When B for Si in plane 3 (site 2, with 4 Si as neighbours) at a contact of amorphous Ti0.50Si0.50 on Si, sample 10 is calculated with HSE06 (our DFT code, unrelaxed), the segregation energy from the bulk is -0.591 eV and the shift of the electron barrier is 0.729 eV.
We ran PET-MAD (a learned potential, unrelaxed) on Se replacing Ge in layer 1 at an amorphous Ti0.33(Si,Ge)0.67 contact to Si0.5Ge0.5 (sample 4, site 1, nearest neighbours: 1 Ti, 2 Ge, 2 Si) and found that its segregation energy from the bulk is -1.22 eV.
We ran r2SCAN (VASP, relaxed) on Sb for Ge in plane 4 (site 5, with 3 Ge and 1 Si as neighbours) at a contact of amorphous Ti0.50(Si,Ge)0.50 on Si0.5Ge0.5, wide sample 6 and found that its segregation energy from the bulk is -0.663 eV, its shift of the electron barrier is -0.441 eV and its volume added by the dopant is 7.76 Å³.
We ran PET-MAD (a learned potential, unrelaxed) on the arsenic dopant replacing silicon at film site 4, next to 6 Ti and 1 Si atoms, in sample 6 of an amorphous Ti0.50Si0.50 contact to silicon and found that its segregation energy from the bulk is -0.788 eV.